ZnN4H8Br2 in C2/m, +1% biaxial strain in the (001) plane by LDA (remark: doubtful) => reciprocal of the direction-averaged inverse hole effective mass 1.341 mₑ
Ir₁₁Ni in P-6m2 by PET-OMat-S (machine-learned potential) => Hill-averaged shear modulus GH 120.6 GPa, Young's modulus (Voigt–Reuss–Hill average) 321.7 GPa, C11 545.5 GPa, C12 214.3 GPa, C13 211.4 GPa, C33 538.2 GPa
CdPbSTe in R3m, on the lattice of CdHgSTe by PBEsol => computed Eg 0.73 eV
Zr₄RuPt₃Si₄ in Pm, +3% uniaxial strain along [010], other dimensions held by PBE => mean nearest-neighbor separation 2.601 Å, shortest center-to-vertex distance in the Ru coordination polyhedron 2.455 Å, longest Ru–X distance (X = first-shell neighbor) 2.502 Å
Co₂HgCd in Fm-3m by MACE-MPA-0 (machine-learned potential) (remark: not the ground state; without LO-TO splitting) => maximum zone-center phonon frequency (no LO-TO splitting) 164 1/cm
stannite Cu₂ZnSnS₄, +2.25% shear strain between [110] and [001] by PBEsol (remark: doubtful: the gap is so narrow that the bands may be crossed or inverted) => computed lowest direct bandgap 0.029 eV
CdZnTe₂ in P3m1 by HSE06@PBE => computed lowest direct bandgap 1.354 eV
NaInB₂C₂ in P-3m1 by LDA => D(E) averaged from about 0.2 eV below to about 0.2 eV above EF 0.242 states/eV per atom
RbO in P6₃/mmc by LDA => formation enthalpy -1.25 eV atom⁻¹ [observed: Rb2O2 (Immm): formation enthalpy -472 kJ/mol (298 K)]
Zr₂CN in R-3m, +1.5% biaxial strain in the (0001) plane, other dimensions held by PBE+SOC => D(E) averaged from about 0.2 eV below to about 0.2 eV above EF 0.255 states/eV per atom, Fermi velocity averaged over the Fermi surface 7.920 10⁵ m/s
SnSSe, freestanding sheet by PBE (remark: doubtful) => ionization potential (IP) 5.64 eV
B₂NP in R3m by PET-MAD-S 1.6 (machine-learned potential) => cell volume per atom 8.8 Å^3/atom
Zn2SSe in P-4m2, +3% biaxial strain in the (001) plane, other dimensions held by PBEsol => energy difference ΔE with respect to the unstrained lattice 16.74 meV atom⁻¹, half-trace of the in-plane stress tensor (compression negative) 4.064 GPa
NaAgCl₂ in P4/mmm by HSE06 => computed Eg 2.85 eV
KLiTa₂O₆ in R3, at 9 GPa by PBEsol => computed lowest direct bandgap 3.002 eV
W3FeB8 in P3m1 by r²SCAN (remark: doubtful: it includes the strain energy of another functional's geometry) => formation enthalpy -0.28 eV atom⁻¹
InGaS₂ in R3m by PBE+D3(BJ) => C13 12.26 GPa, C33 38.09 GPa, C44 10.38 GPa
Cs2TiF6 in P-3m1, on the lattice of Tl2TiF6 by HSEsol => computed lowest direct bandgap 6.962 eV
MoSiC₂ in P3m1, +2.4% biaxial strain in the (0001) plane by r²SCAN => lowest q = 0 optical phonon frequency ν_opt (minus sign if imaginary) 172.5 1/cm
HfTi₂SnO₈ in Imm2 by PBE => formation enthalpy -2.78 eV atom⁻¹
HfGeSi₂O₈ in I-4m2 by LDA+U => electron effective mass 0.38 mₑ
WTiO4 in Cmmm, -1.2% uniaxial strain along [001] by PET-OMat-S (machine-learned potential) (remark: doubtful: it relaxed to a cell whose proportions differ from the given one's by over 8%) => energy difference ΔE with respect to the unstrained lattice 0.887 meV atom⁻¹, uniaxial stress σ (positive in tension) -2.192 GPa
AuCuSn8 in C222 by PBEsol => cell volume per atom 24.0 Å^3/atom
MnFe₂Co in Cmmm, +3% biaxial strain in the (100) plane by PBEsol (remark: doubtful) => energy difference ΔE with respect to the unstrained lattice 16.77 meV atom⁻¹